Computed values

Calculations on a single adatom of W on Mo(110) with one quarter of its top-layer sites taken by Ag with RPBE (remark: not checked against measurements; the adatom is metastable, as it's lower once it enters or rearranges the surface; the added element's arrangement is assumed) yield a hopping diffusion barrier in the easiest direction of 1.445 eV and a barrier for exchange with a surface atom of 1.410 eV.

With RPBE, we obtain for an individual Ti atom on the (110) surface of Rh (remark: the same calculation in r2SCAN+rVV10 missed its lab check on barriers; the adatom is metastable, as it's lower once it enters or rearranges the surface) a hopping diffusion barrier in the easiest direction of 0.067 eV, a hopping diffusion barrier in the second easiest direction of 1.105 eV and a barrier for exchange with a surface atom of 0.230 eV.

With PBEsol, we obtain for W/Pt(111) (single adatom, 3% biaxial tensile strain) (remark: not checked against measurements; the adatom is metastable, as it's lower once it enters or rearranges the surface) a hopping diffusion barrier in the easiest direction of 0.629 eV.